Simulation summary

HoRu2B2 [Fddd], (101) surface; r2SCAN; γ$_{surf}$: 2.14 J/m2
Y5CuS4 [I4/m]; HSE06; total magnetic moment per atom: 0.00 μB/atom
orthorhombic Au$_{2}$Mg$_{5}$Ba [Immm]; r2SCAN; energy width of the hyperbolic regime: 0.00 eV; C*$_{ab}$: 3.5; CIELAB lightness: 88; CIELAB red–green component: -1; b* value: 3; smallest principal plasma frequency ħω_p: 4.44 eV
rock salt zinc oxide [Fm-3m]; r2SCAN; modulus of elasticity in shear: 75 GPa; Young's modulus (Y): 198 GPa; vs expt.: ZnO (hexagonal, P63mc): Young's modulus = 122 GPa (polycrystal, 293 K); ZnO (zincite, P63mc): shear modulus = 44.2 GPa (polycrystal, 298 K, 99% dense, ultrasonic interferometry)
orthorhombic VMn$_{2}$O$_{5}$ [Pnma]; Meep, on r²SCAN+U with the gap of HSE06; wire-grid polarizer extinction ratio at 365 nm: 6.8 dB; TM transmittance of the wire-grid polarizer at 365 nm: 84 %
dolomite-type SrSnB$_{2}$O$_{6}$; Boltzmann equation in the hybrid HSE06; proportion of lattice thermal conductivity due to interband phonon tunnelling at 300 K (Boltzmann transport, HSE06): 2.81 %; κ$_{L}$ anisotropy (max/min) at 300 K from the HSE06 phonon BTE: 1.66; HSE06 lattice thermal conductivity along the least conductive direction at 300 K: 5.39 W/mK; average phonon linewidth as a percentage of frequency at 300 K from a BTE calculation at the HSE06 level: 1.39 %; orientationally averaged κ$_{ph}$ at T = 300 K from the BTE with HSE06 force constants: 7.76 W/mK
monoclinic Y$_{5}$TlTe$_{5}$ [C2/m]; r2SCAN; modulus of elasticity in shear: 30 GPa; Young's modulus (Y): 74 GPa
tetragonal ScCuBa$_{2}$O$_{4}$ [P4/mmm]; AMSET without the carriers' screening of phonons (r²SCAN's bands fitted to HSE06's, with spin-orbit coupling); polar optical phonon (POP) fraction of intrinsic electron scattering at 600 K: 98 %; AMSET n-type PF_best/PF_worst at 600 K and the optimal doping for the best axis: 5.3; n-type PF_max at 600 K (AMSET, best axis): 4.4 μW/(cm K²); AMSET n-type conductivity at 600 K for n = 10¹⁹ cm⁻³: 3 S/cm; electron mobility at n = 10¹⁹ cm⁻³ and 600 K (AMSET): 2 cm² V⁻¹ s⁻¹
orthorhombic NbZrSi [Pnma]; r2SCAN; bulk modulus B$_{0}$: 160 GPa
rhombohedral ScY$_{3}$O$_{6}$ [R-3]; r²SCAN+rVV10; phonon thermal conductivity κ$_{ph}$ in the direction where it is highest, from the Boltzmann equation with r2SCAN at 300 K: 13.96 W/mK
orthorhombic Ta$_{2}$HgO$_{6}$ [Pbcn]; HSE06; formation energy from the elements: -2.32 eV/atom
(1 -1 1)-oriented monoclinic FeAgCl$_{5}$ surface [C2/c]; r²SCAN+rVV10; γ$_{surf}$: 0.20 J/m2